Simulation summary

1. PH2I2 in #5: r²SCAN+D4 magnetic moment 0.00 μB per atom
2. CaOsN2 in #166: r²SCAN+rVV10 (remark: the magnetic order is undecided) magnetic moment 0.00 μB per atom
3. Pb2BiTe4 in #166: r²SCAN+rVV10 magnetic moment 0.00 μB per atom
4. Na2PdH4 in P4/mmm: r²SCANh magnetic moment 0.00 μB per atom
5. NaGe2 in I41/amd: r2SCAN meta-GGA magnetic moment 0.00 μB per atom
6. KCr2SbO6 in #193: r2SCAN meta-GGA magnetic moment 0.00 μB per atom
7. CsPt in #194: r²SCAN+rVV10 magnetic moment 0.00 μB per atom
8. BaCr2O4 in #227: r²SCAN+U magnetic moment 0.86 μB per atom
9. Co2FeS4 in #74: r2SCAN meta-GGA magnetic moment 0.23 μB per atom
10. SrCaCu2P2 in Pnnm: HSE06 hybrid DFT magnetic moment 0.00 μB per atom
11. alpha-FeF3: HSE06 hybrid DFT magnetic moment 0.00 μB per atom
12. Pt2MnAl in #139: r2SCAN meta-GGA magnetic moment 1.09 μB per atom
13. Sr6Y2Al4O15 in #5: r2SCAN meta-GGA magnetic moment 0.00 μB per atom
14. GeTeSe in #24: r²SCAN+rVV10 magnetic moment 0.00 μB per atom
15. NaNiCl4 in #43: r2SCAN meta-GGA magnetic moment 0.17 μB per atom
16. MgMn19O20 in #82: r²SCAN+U magnetic moment 0.12 μB per atom
17. Hf3Ta3NiGa2 in #189: r2SCAN meta-GGA magnetic moment 0.00 μB per atom
18. CoFe2Se4 in Pban: r2SCAN meta-GGA magnetic moment 0.43 μB per atom
19. Sc2W3Ir3 in #123: r2SCAN meta-GGA magnetic moment 0.00 μB per atom
20. Al3O3(BO3) in #147: r²SCAN+rVV10 magnetic moment 0.00 μB per atom
21. (POCl3)(Cl2)2 in Cm: r²SCAN+D4 magnetic moment 0.00 μB per atom
22. CsKPb2F6 in #123: DFT (PBE) magnetic moment 0.00 μB per atom
23. FrIF in #166: r²SCAN+rVV10 magnetic moment 0.00 μB per atom
24. beta-MnO2 in P42/mnm: r²SCAN+U magnetic moment 0.00 μB per atom